With PBEsol ΔSCF on r2SCAN+rVV10 geometries, we obtain for a surface Al atom (bonded to 9 Al; level with the surface's top heavy atom; one of 16 alike) of adsorbate-free Al(111) (remark: its lab check passed, but had no case like this) an Al 2p3/2 core-level binding energy relative to E_F (calibrated against one experimental peak) of 72.65 eV and an Al 2p3/2 CLS relative to the substrate component of 0.01 eV.